orthorhombic As₆Ba₃Cu₂MgMn₆Te₂ (Imm2, No. 44) / DFT-HSE06 / theoretical bandgap 0.18 eV
hexagonal OSe₂Ti₂ (P6₃/m, No. 176) / r2SCAN+rVV10 / density 5.00 g/cm^3
orthorhombic Ba₂MgTe₃ (Pnma, No. 62) / DFT-r2SCAN / magnetic moment 0.00 Bohr magnetons per atom
tetragonal calcium tetraboride (P4/mbm, No. 127) / DFT-r2SCAN / B0 149 GPa
orthorhombic Ni₂O₅Rh₂ (Pnma, No. 62) / r2SCAN+U / formation energy -0.98 eV/atom
ScMo2N3 (P63/mmc) / DFT-r2SCAN / volume per atom 10.3 Å³ per atom
V2SiSe5 (C2/m) / r2SCAN+rVV10 (remark: the magnetic order is undecided) / maximum local moment m_max 2.05 μB / net magnetization 0.26 T / magnitude of the spin polarization at the Fermi level 90 % / ferromagnetic stabilization energy relative to the lowest competing magnetic order 0.0 meV per magnetic atom
Zn2Sn2As3P (P-3m1) / r2SCAN+rVV10 / density 5.84 g/cm^3 / decomposition energy (negative if stable) 221 meV/atom / cohesive energy of the solid 2.91 eV/atom / DOS(EF) 0.40 per eV per atom
hexagonal AgCaTe₂ (P6₃/mmc, No. 194) / DFT-r2SCAN / magnetic moment 0.00 Bohr magnetons per atom
Ga2RuOS2 (Cm) / r2SCAN+rVV10 / density 5.28 g/cm^3 / decomposition energy (negative if stable) 441 meV/atom / cohesive energy of the solid 4.28 eV/atom / DOS(EF) 0.28 per eV per atom
triclinic Cu₃Mo (P-1, No. 2) / DFT-r2SCAN / density 9.40 g/cm^3 / decomposition energy (negative if stable) 41 meV/atom / cohesive energy of the solid 4.29 eV/atom / DOS(EF) 0.37 per eV per atom
monoclinic CoN₄Sc₂V (P2₁/m, No. 11) / the learned potential PET-OMATPES, at its own relaxed structure and not DFT's / volume V after geometry optimisation with a machine-learned force field 9.89 Å³ per atom / formation energy ΔEf with structures relaxed and evaluated by a machine-learned interatomic potential -1.243 eV/atom / MLIP energy above competing phases (MLIP-relaxed structures) 168 meV/atom
NbO2F (Imma) / DFT-r2SCAN / ε∞ (r2SCAN) 4.60
Ti15CrC13 (R3m) / DFT-PBEsol / shear modulus 143 GPa / E-modulus 349 GPa
orthorhombic B₂K₃O₁₂OsTa₂ (Ima2, No. 46) / DFT-r2SCAN / maximum local moment m_max 1.21 μB / net magnetization 0.00 T / ferromagnetic stabilization energy relative to the lowest competing magnetic order -88 meV per magnetic atom
orthorhombic BC₂Hf₃ (Cmcm, No. 63) / DFT-r2SCAN / formation energy -0.99 eV/atom